At the r2SCAN level, the (001) surface of ZrTi4N5 in Immm (15.1 Å film) (remark: doubtful: it includes the strain energy of another functional's geometry) shows a specific surface energy of 2.87 J m-2.
At the PET-OMat-S+D3(BJ) (machine-learned potential) level, In$_{3}$Se$_{2}$S in Cm, no. 8 shows a minimum optical phonon frequency ω$_{min}$ at the Γ point (imaginary modes negative) of 35.03 1/cm.
According to rev-vdW-DF2, the point defect Pt$_\text{Te}$[0] (next to 3 Mo) in MoPtTe$_{4}$ in P$\bar{6}$m2, no. 187 (calculated in a cell of 24 atoms) has a near-Fermi-level density of states (DOS, window half-width ≈ 0.4 eV) of 0.549 states/eV per atom.
According to PBE, Sb$_{2}$STe$_{2}$ in R3m, no. 160 (remark: doubtful) has an electron band mass of 0.11 m0.
At the LDA level, the point defect As$_\text{N}$ in zinc-blende gallium nitride (substitution level 1/27) (remark: doubtful: it includes the strain energy of another functional's geometry) shows a substitution energy of 4.29 eV.
According to r2SCAN, an ordered Si$_{0.5}$Ge$_{0.5}$(0001) slab in P$\bar{6}$m2, no. 187 (d$_{slab}$ = 6.5 Å, hydrogen termination) has a calculated lowest direct band-gap energy E$_{dir}$ of 1.540 eV.
According to TPSS, the point defect W$_\text{Mo}$ (next to 3 C and 3 N) in Cr$_{2}$Mo$_{2}$CN$_{3}$ in P3m1, no. 156 (x_W = 25%) has a near-Fermi-level density of states (DOS, window half-width ≈ 0.4 eV) of 0.494 states/eV per atom.
At the PBE+D3(BJ) level, NbSe2 in P63/mmc shows a formation energy of -0.87 eV per atom.